- TaV2B4 in Immm: r2SCAN interband contribution to ε_2 at 3 eV 14, interband contribution to ε_2 at 5 eV 11
- SrCaCuO2Br2 in I4mm: r2SCAN+rVV10 volume 18.8 A^3/atom